aqueous [PtCl3(OH)]²⁻, square planar, singlet by B3LYP-D4/C-PCM with no outer waters => shortest bond distance d(Pt–Cl) 2.356 Å, longest Pt–Cl bond 2.373 Å, length of the Pt–O(H) bond 2.036 Å